DFT results

Crystal & Symmetry & Case & Functional & Volume [Å³/atom] \\
\hline
NbIr$_3$Ga$_2$ & P4/mmm, #123 & at 5 GPa & r2SCAN-L & 14.4 \\
Sn$_7$Si$_2$C & R3m, #160 & - & PET-OMat-S (machine-learned potential) & 29.4 \\
RbCrSe$_2$O$_8$ & P$\bar{3}$, #147 & - & HSE06 & 15.8 \\
CeNF & R$\bar{3}$m, #166 & - & HSE06 & 14.2 \\